Formula, Space group, Theory, Remark, Energy of mixing from In2Ge2O7 and Ga2Ge2O7 in the Fd-3m structure [meV/atom]
InGaGe2O7, Imma, DFT (PBEsol), doubtful: the cell and its end members may not have kept one structure, -4.409
Ga₃Ge₄InO₁₄, #166, DFT (PBEsol), doubtful: the cell and its end members may not have kept one structure, -1.925